First-principles data

Compound, System, Method, Remark, Trap charge state in equilibrium with EF at Ev of 4H-SiC [e]
oxygen vacancy near the interface of nitridation-treated SiO2 on the polar surfaces of 4H-SiC, "depth 2.0 Å in a-SiO2 from interface 1, Si-face 4H-SiC(0001)/nitrided SiO2, site bound to 2 Si", DFT (r2SCAN), one site in one model; shallow levels aren't counted; probably a metastable form, 2